First-principles data

1. β-carborundum, point defect Y(Si), charge state -1: HSE06 (remark: from a small supercell, whose images affect the defect strongly) distance from Y to C (the 4 nearest C) 2.19 Å, stretching force constant between Y and C (the 4 nearest C) 13.1 eV/Å²
2. C (Fd-3m), Y on C's site, neutral, 1 unpaired electron: r2SCAN distance from Y to C (the 2 nearest C) 1.94 Å, distance from Y to C (the 3rd to 4th nearest C) 2.03 Å